Crystal & Space group & Functional & Remark & ΔE_mix vs. P63/mmc BaZnSn and P63/mmc BaCdSn [meV/atom] \\
\hline
Ba₂ZnCdSn₂ & C2/m & SOGGA & doubtful: it includes the strain energy of another functional's geometry & 4.883 \\
Ba4Zn3CdSn4 & Imm2 & PBEsol & doubtful: the cell and its end members may not have kept one structure & 5.492 \\